With B3LYP-D4/C-PCM, we obtain for the second transition-state structure of Si-N bond rupture in aqueous Si(NH2)F2-N(SiH3)2 (Si₃N₄ cluster) by HF with added H3PO4 (3 further explicit waters, etchant at 1 mol/L, its parts already together, associative path; at this point: Si-O forms) a Si-N bond distance (bond to the leaving group) of 1.728 Å, an unsigned wavenumber of the imaginary mode of 62 cm⁻¹, a Si-O distance (forming bond) of 2.957 Å and a ∠(incoming group···central atom–leaving group) of 178 degrees.
Calculations on the second activated complex formed as water breaks the Si–N bond of SiF3-N(CH3)2 (a cluster mimicking SiCN) with the help of H3PO4 in an aqueous medium (3 further explicit waters, etchant at 1 mol/L, associative path; at this point: Si-O forms) with B3LYP-D4/C-PCM yield a Si-N bond distance (bond to the leaving group) of 1.955 Å, an unsigned wavenumber of the imaginary mode of 65 cm⁻¹, a Si-O distance (forming bond) of 2.929 Å and a ∠(incoming group···central atom–leaving group) of 84 degrees.
With B3LYP-D4/C-PCM, we obtain for the fourth transition state in the aqueous cleavage of the Si-N bond of Si(NHSiH3)F2-NHSiH3 (a cluster model of silicon nitride) by HF (3 further explicit waters, etchant at 1 mol/L, associative path; at this point: Si-N breaks) a Si-N bond distance (bond to the leaving group) of 2.825 Å and an unsigned wavenumber of the imaginary mode of 84 cm⁻¹.
With ωB97X-D3(BJ), we obtain for the transition state of the gas-phase ligand exchange W((CH3)3CN)2(N(CH3)2)2 + SiH2Cl2 → W((CH3)3CN)2(N(CH3)2)Cl + SiH2ClN(CH3)2 (on the singlet surface) a Si-N distance (forming bond) of 1.92 Å and a Mayer bond order between the bond-forming Si and N atoms of 0.79.
Calculations on the reactant complex of the gas-phase protolysis Si(CH3)3(N(CH3)2) + CH3C(O)OH → Si(CH3)3(OC(CH3)(O)) + HN(CH3)2 (2S+1 = 1) with ωB97X-D3(BJ) yield a silicon–nitrogen distance for the bond that the reaction cleaves of 1.77 Å, a Mayer bond order of the reaction's scissile Si–N bond of 0.91, a hydrogen–oxygen distance for the bond that the reaction cleaves of 1.02 Å, a Mayer bond order of the reaction's scissile H–O bond of 0.87, a separation of the silicon and oxygen atoms between which the reaction forms a bond of 3.68 Å and a Mayer bond order of the new Si–O bond made by the reaction of 0.00.
Calculations on the reactant complex of the gas-phase ligand exchange Ru(Me-amd)2(CO)2 + SiH2I2 → Ru(Me-amd)I(CO)2 + SiH2IN(C(CH3)(NCH3))(CH3) (singlet; Me-amd: N,N'-dimethylacetamidinate) with ωB97X-D3(BJ) yield a separation of the silicon and nitrogen atoms between which the reaction forms a bond of 1.77 Å and a Mayer bond order of the new Si–N bond made by the reaction of 0.92.
With B3LYP-D4/C-PCM, we obtain for the third intermediate in breaking the Si-N bond of the silicon nitride model cluster Si(NH2)3-NH2 with OH⁻ ions in water (6 further explicit waters, etchant at 1 mol/L, associative path; at this point: adduct) a Si-N bond distance (bond to the leaving group) of 2.161 Å, a d(Si–O) of the new bond of 1.715 Å and an entering group–reaction centre–leaving group bond angle of 179 degrees.
With B3LYP-D4/C-PCM, we obtain for the second transition state in the aqueous cleavage of the Si-N bond of Si(NH2)F2-N(SiH3)2 (a cluster model of silicon nitride) by water (helped by NH3) (3 further explicit waters, etchant at 1 mol/L, associative path; at this point: 2 H transfers) a Si-N bond distance (bond to the leaving group) of 1.760 Å and an unsigned wavenumber of the imaginary mode of 594 cm⁻¹.
With B3LYP-D4/C-PCM, we obtain for the fifth intermediate in the aqueous cleavage of the Si-N bond of SiF3-NHSiF3 (a cluster model of silicon nitride) by water (helped by H3PO4) (3 further explicit waters, etchant at 1 mol/L, associative path; at this point: adduct) a Si-N bond distance (bond to the leaving group) of 2.079 Å, a d(Si–O) of the new bond of 1.630 Å and an entering group–reaction centre–leaving group bond angle of 87 degrees.
With B3LYP-D4/C-PCM, we obtain for the aqueous-phase intermediate of Si-N bond breaking in cluster Si(OH)3-NH2 (Si3N4 model) by HF (6 further explicit waters, etchant at 1 mol/L, associative path; at this point: adduct) a Si-N bond distance (bond to the leaving group) of 1.963 Å, a d(Si–F) of the new bond of 1.708 Å and an entering group–reaction centre–leaving group bond angle of 179 degrees.
With B3LYP-D4/C-PCM, we obtain for the sixth transition state in the aqueous cleavage of the Si-N bond of Si(NH2)F2-NHSiH3 (a cluster model of silicon nitride) by water (helped by NH3) (3 further explicit waters, etchant at 1 mol/L, associative path; at this point: Si-N breaks) a Si-N bond distance (bond to the leaving group) of 2.640 Å and an unsigned wavenumber of the imaginary mode of 103 cm⁻¹.